Within r2SCAN+rVV10, zinc blende ZnO with Li on 16.7% of the cation sites and Sc on 16.7% of the cation sites (stress-free, one quasi-random Zn32Li8Sc8O48 cell) (remark: not checked against measurements) is found to have an energy difference from the wurtzite phase, E − E_wurtzite of 24.2 meV per formula unit.

SiGe (F-43m) at a substitutional Se doping level of 3.7×10²⁰ cm⁻³ (Si-site dopant fraction x = 1.56%) (ordered alloy, neutral dopants in a periodic supercell, undoped r2SCAN lattice parameters, -43m site symmetry, without SOC) was studied in TASK on r2SCAN geometries (remark: not checked against measurements; its carriers are neither clearly free nor bound), where its conduction valley offset ΔE_L from the band edge (undoped host) equals 0.541 eV.

The point defect Cd_Sc in Al7ScN8 in Cm (alloy with ordered site occupancies) was studied in DD-RSH-CAM (remark: this method missed its lab check on levels), where its ZPL (e⁻ capture at q = 0) equals 4.28 eV, its lattice relaxation energy for electron capture by the 0 charge state equals 0.71 eV, its mean phonon energy E_ph for capture of an electron by the 0 charge state equals 73 meV, its Huang–Rhys factor S (lower bound, electron capture, q = 0) equals 9.7, its classical barrier for nonradiative electron capture in the 0 charge state equals 4.46 eV and its E_em (radiative e⁻ capture, initial charge 0) equals 3.57 eV.

Within PBEsol, the band of the Ge-H stretch of GeH bonded to Ge and two Si (one mode per cell) at the reacting site after the step O-H* + MoO2Cl2 → O-MoO2Cl* + HCl on Si0.5Ge0.5(100) with each dimer bearing OH at its Si end and H at its Ge end, on alternating sides from dimer to dimer along the row (1.2 nm² supercell) (remark: not checked against measurements; one random arrangement of the alloy; the product may have lower forms) is found to have an infrared intensity per cell for polarization perpendicular to the surface of 9.3 km/mol.